DFT results

With DFT (PBEsol), we obtain for monoclinic AlGa2InSc4N8 in Cm an electron effective mass of 0.41 m0. Calculations on rhombohedral In2ScYN4 in R-3m with DFT (PBEsol) (remark: doubtful) yield an electron effective mass of 0.20 m0. Calculations on orthorhombic Al2PAs in Pmn21 with WC (remark: doubtful) yield an electron effective mass of 0.32 m0. Calculations on monoclinic SnZn2GeN4 in Pc with r2SCAN meta-GGA yield an electron effective mass of 0.14 m0. Calculations on GeBiSbSe4 in R3m with optB88-vdW yield an electron effective mass of 0.17 m0. With AM05, we obtain for rhombohedral SnZnCdGeO6 in R3 an electron effective mass of 0.21 m0. Calculations on monoclinic Ta2InScO8 in P2 with RPBE yield an electron effective mass of 1.37 m0. With DFT (PBE), we obtain for monoclinic Al2GaInS6 in Cm (remark: doubtful) an electron effective mass of 0.54 m0. Calculations on monoclinic CdPb3Te4 in C2/m with DFT (PBEsol) (remark: doubtful: the gap is so narrow that the bands may be inverted) yield an electron effective mass of 0.15 m0. Calculations on rhombohedral TiHfAlCuO6 in R3 with BLYP (remark: doubtful) yield an electron effective mass of 4.46 m0. Calculations on rhombohedral GaScF6 in R-3 with SCAN yield an electron effective mass of 1.02 m0. Calculations on monoclinic WTeS in C2/m with vdW-DF2 (remark: doubtful: the result may have an error that comes from the set-up or the analysis) yield an electron effective mass of 0.55 m0. Calculations on monoclinic Li4H3O3Cl in P21/m with DFT (PBE) yield an electron effective mass of 0.61 m0. With DFT (PBEsol), we obtain for hexagonal AuK5AsP in P63mc an electron effective mass of 0.26 m0. Calculations on CdMgZn3O5 in Cm with PBE+D4 yield an electron effective mass of 0.15 m0. Calculations on Be6Te5Se in Cm with DFT-LDA (remark: doubtful) yield an electron effective mass of 0.34 m0. With DFT (PBEsol), we obtain for rhombohedral InScO3 in R3c an electron effective mass of 0.39 m0. With DFT (PBEsol), we obtain for monoclinic La4N3H3 in P2/m (remark: doubtful) an electron effective mass of 0.57 m0. With PBE+D3(BJ), we obtain for monoclinic Hg2Cs4Te3S in Pm an electron effective mass of 0.42 m0. With rVV10, we obtain for monoclinic SnGeSSe in Pm (remark: doubtful) an electron effective mass of 0.42 m0. Calculations on trigonal GaAlIn2Te4 in P3m1 with r2SCAN+D3(BJ) yield an electron effective mass of 0.30 m0. With PBE+D3, we obtain for rhombohedral AlIn3O6 in R3 an electron effective mass of 0.19 m0. With GLLB-SC, we obtain for rhombohedral ZnSiCS in R3m an electron effective mass of 0.34 m0. With rSCAN, we obtain for rhombohedral CdZnGeSiO6 in R3 an electron effective mass of 0.26 m0.